| compound | symmetry | method | result |
|---|---|---|---|
| pyrochlore gadolinium iridate | - | r²SCAN | avg. Bader vol. (Gd) 13.9 Å³; avg. Bader vol. (Ir) 12.7 Å³; avg. Bader vol. (O) 11.6 Å³ |
| RhZr₄C₂ | Cmcm, orthorhombic | r²SCAN | calculated electronic band gap 0.0 eV |
| Ag₄MgY₅ | P4/mmm, tetragonal | r²SCAN | interband ε2 at 0.5 eV 69; interband ε2 at 0.75 eV 51; interband ε2 at 1 eV 24; interband ε2 at 1.25 eV 13; interband ε2 at 1.5 eV 10; interband ε2 at 2 eV 9.2 |
| Pd8Bi2As | C2/m | r²SCAN | ΔEf -0.3 eV/atom |
| C₁₀H₁₈OS₄ | P2₁, monoclinic | r2SCAN+rVV10 | VB1–VB2 splitting 0.00 eV |
| Ac₂GeI₂ | R-3m, rhombohedral | r2SCAN+rVV10 | effective mass of electrons 0.48 m0 |
| PdVTi₂ | P4/mmm, tetragonal | r²SCAN | ΔEf -0.3 eV/atom |
| C₁₄H₁₄Cl₂N₄Pb | P2/c, monoclinic | r2SCAN+rVV10 shifted to the HSE06 gap | long-wavelength limit of the optical refractive index n∞ 1.87; optical dielectric constant 3.49; real refractive index (589 nm) 1.96; optical anisotropy Δn in the long-wavelength limit 0.262; Δn at 589 nm 0.353; Abbe's number 9.7 |
| In₂LaCa | P4/mmm, tetragonal | r²SCAN | principal component of the electric field gradient at the calcium site 0.63 ×10²¹ V/m²; EFG asymmetry parameter η at the Ca site 0.00; magnitude of CQ(Ca) 0.618 MHz; highest-frequency Ca NQR line 0.132 MHz; principal component of the electric field gradient at the lanthanum site -6.72 ×10²¹ V/m²; EFG asymmetry parameter η at the La site 0.00 |
| Cu₂ScCaSi₂ | P-3m1, trigonal | r²SCAN | shortest Cu–Si bond length 2.40 Å; shortest Sc–Cu bond length 2.76 Å; shortest Ca–Si bond length 3.16 Å |
| MgNi3Si6 | R-3m | r²SCAN | Ni-3d N(EF) per eV per Ni atom 0.15; Si-3p N(EF) per eV per Si atom 0.20 |
| RhCaB | P4/nmm, tetragonal | r2SCAN+rVV10 | real part of the dielectric constant at a wavelength of 633 nm -1.9; ε2 at 633 nm 11 |
| CoFeLa₂Ge₄ | Amm2, orthorhombic | r²SCAN | total magnetic moment per atom 0.0 μ_B/atom |
| Rb2PtSe2 | Immm | r2SCAN+rVV10 | dE_g/dP 9.5 meV/GPa; calculated band gap volume deformation potential -0.31 eV; calculated hydrostatic deformation potential of the lowest direct gap (dE/d ln V) -1.35 eV; bulk modulus 33.1 GPa |
| Cu3VTe3Se | R3m | r²SCAN | copper 3d occupation number per atom 9.7; DOS-weighted average of E − E_VBM over occupied Cu 3d states -2.83 eV; vanadium 3d occupation number per atom 4.0; DOS-weighted average of E − E_VBM over occupied V 3d states -2.25 eV; tellurium 5s occupation number per atom 1.8; DOS-weighted average of E − E_VBM over occupied Te 5s states -11.62 eV |
| Ga₂Y₂Te | R-3m, rhombohedral | r²SCAN | shear modulus G 51.6 GPa; Young's modulus 124 GPa; transverse contraction ratio 0.21; ρ_calc 6.07 g cm⁻³; bulk modulus 70.1 GPa; AU 0.59 |